Calculated properties

A sheet of InGaSSe (two layers, turned 180°, Se over Ga) was studied in PBE+D3(BJ), where its theoretical bandgap equals 1.2 eV. Within rev-vdW-DF2, MnSTe in P2/m, no. 10 is found to have a net spin moment of 0.9 μ_B/atom.